Al₅N₃As₂ (#8)
functional: DFT-PBEsol
energy of formation: -0.78 eV per atom

RhIn₂ (#140)
functional: DFT-PBEsol
energy of formation: -0.35 eV per atom

Al3BP4 (P-4m2)
functional: DFT-r2SCAN
energy of formation: -0.49 eV per atom

RbKSe (#62)
functional: optB88-vdW
remark: doubtful: it includes the strain energy of another functional's geometry
energy of formation: -1.22 eV per atom